Simulation summary

Formula, Method, Remark, Grain boundary energy [J/m²]
the Σ33 (118)[1-10] symmetric tilt grain boundary in bcc Mo, RPBE, the same calculation in r2SCAN missed its lab check, 1.783